First-principles data

r²SCAN+rVV10 gives a film of Sr2Si(001) [Pnma] on CaZn2As2(10-11) [P-3m1] a work of separation W_sep of 0.915 J m-2, a shortest film–substrate distance of 2.28 Å and an interface dipole Δ of -0.868 eV.
r²SCAN+rVV10 gives Fm-3m MgS(100) on F-43m AlSb(110) a work of separation W_sep of 0.249 J m-2, a shortest film–substrate distance of 2.44 Å and an interface dipole Δ of -0.647 eV.
r²SCAN+rVV10 predicts that a film of WTe2(001) [Pmn2_1] on Mo3Ge(111) [Pm-3n] has a work of separation W_sep of 1.74 J m-2, a shortest film–substrate distance of 2.71 Å and a CPD of 0.566 eV.
r²SCAN+rVV10 gives a film of SrTiO3(110) [Pm-3m] on MoO3(100) [Pnma] a work of separation W_sep of 0.343 J m-2, a shortest film–substrate distance of 2.70 Å and an interface dipole Δ of -0.276 eV.
r²SCAN+rVV10 predicts that a film of SrSnO3(001) [Pnma] on CuGaSe2(110) [I-42d] has a work of separation W_sep of 1.14 J m-2, a shortest film–substrate distance of 1.89 Å and an interface dipole Δ of -0.974 eV.
r²SCAN+rVV10 gives a film of PtP2(100) [Pa-3] on BaCu2O2(001) [I4_1/amd] a work of separation W_sep of 1.30 J m-2, a shortest film–substrate distance of 2.23 Å and an interface dipole Δ of 1.90 eV.
r²SCAN+rVV10 gives a film of PdHg(111) [P4/mmm] on ZnAl2Te4(100) [I-4] (remark: this method failed a lab check: work of separation) a work of separation W_sep of 1.32 J m-2.
r²SCAN+rVV10 predicts that Pm-3m Cu3Au(110) on Pm-3n Nb3Pt(100), fit 3 has a work of separation W_sep of 3.93 J m-2, a shortest film–substrate distance of 2.54 Å and a CPD of 0.855 eV.
r²SCAN+rVV10 predicts that a film of Nb(110) [Im-3m] on Si2N2O(110) [Cmc2_1] (remark: this method failed a lab check: work of separation) has a work of separation W_sep of 2.68 J m-2.
r²SCAN+rVV10 predicts that a film of CuGaSe2(110) [I-42d] on La2Hf2O7(110) [Fd-3m] has a work of separation W_sep of 0.698 J m-2, a shortest film–substrate distance of 1.86 Å and an interface dipole Δ of 1.49 eV.
r²SCAN+rVV10 predicts that a film of Mo2N(101) [I4_1/amd] on TiSi2(010) [Cmcm] has a work of separation W_sep of 4.60 J m-2, a shortest film–substrate distance of 2.33 Å and a CPD of -1.52 eV.
r²SCAN+rVV10 gives a film of MnPt(110) [P4/mmm] on Ba2ZnBi2(011) [Ibam] (remark: this method failed a lab check: work of separation) a work of separation W_sep of 1.79 J m-2.
r²SCAN+rVV10 predicts that a film of BaCu4S3(010) [Cmcm] on BaSb2O6(10-11) [P-31m] has a work of separation W_sep of 0.901 J m-2, a shortest film–substrate distance of 1.96 Å and an interface dipole Δ of -2.05 eV.
r²SCAN+rVV10 gives a film of Ru5Si3(100) [Pbam] on Ru(10-11) [P6_3/mmc] a work of separation W_sep of 5.21 J m-2, a shortest film–substrate distance of 2.28 Å and a CPD of -0.432 eV.
r²SCAN+rVV10 predicts that a film of Pt2Si3(0001) [P6_3/mmc] on Mo2GaC(0001) [P6_3/mmc] has a work of separation W_sep of 4.20 J m-2, a shortest film–substrate distance of 2.42 Å and a CPD of 0.0462 eV.
r²SCAN+rVV10 predicts that a film of Cs2O(0001) [R-3m] on CaZn2As2(0001) [P-3m1] has a work of separation W_sep of 0.398 J m-2, a shortest film–substrate distance of 3.98 Å and an interface dipole Δ of -1.80 eV.